Computed values

Mo5B3 in I4/mcm, (1 0 3) face | r2SCAN | surface energy: 3.3 J/m²
Cu2Ga2TeSe3 in C2, (1 0 1) face | r2SCAN | surface energy: 0.4 J/m²